| crystal | system | theory | remark | result |
|---|---|---|---|---|
| bare W(110) | reaction [C4H10O3P]H* + MoF6 → [C4H10O3P]MoF5* + HF at a full inhibitor layer of butylphosphonic acid (bound by BuPO3H2 → PC4H10O3* + ½ H2; 5.4 per nm²), 1.48 nm² cell, gas at 10 Pa | transition-state theory on rev-vdW-DF2//r2SCAN+rVV10 | not checked against measurements; an unconfirmed saddle; each molecule is taken to wait as the bound ion; its electronic state is in doubt; the adsorbed precursor is ionized, so this holds only at about one per cell; the separated products may be too high; with estimated vibrations | log10 of the net rate per site in s⁻¹ at 250 °C, ignoring competing reactions 0.5; log10 of the net rate per site in s⁻¹ at 400 °C, ignoring competing reactions 2.9; log10 of the net rate per site in s⁻¹ at 550 °C, ignoring competing reactions 3.0 |
| amorphous HfO2 with 6.7 OH per nm² | reaction [C2H5O]* + Hf(MeCp)2Me(OMe) → Me* + [C2H5O]Hf(MeCp)2(OMe) (Hf(MeCp)2Me(OMe) = methoxo(methyl)bis(methylcyclopentadienyl)hafnium) at a full inhibitor layer of ethanol (bound by EtOH + OH* → C2H5O* + H2O; 5.9 per nm²), 1.19 nm² cell | optB88-vdW//r2SCAN+rVV10 | not checked against measurements; a higher saddle may lie on the way; one patch of a glass that a learned potential made | TS energy relative to separated reactants 2.46 eV; activation energy E_a referenced to the adsorbed state 3.60 eV |
| clean TiN (100) facet | reaction EtI → C2H4I* + H* (by C-H scission, with the H going to the surface's N; EtI = iodoethane), slab cell with a surface area of 1.16 nm² | rev-vdW-DF2//r2SCAN+rVV10 | r2SCAN+rVV10 missed its lab check on barriers; a lower path may exist | activation energy E_a referenced to the adsorbed state 1.12 eV; TS energy relative to separated reactants 0.52 eV |